First-principles data

Ag-Ga-Al compound Ag₃GaAl₆ [P3̄m1]; r2SCAN; permittivity at 633 nm (ε1) -35; permittivity at 633 nm (ε2) 28
Hf-Rh-Al compound HfRhAl₅ [P4/mmm]; r2SCAN; permittivity at 633 nm (ε1) 3.0; permittivity at 633 nm (ε2) 21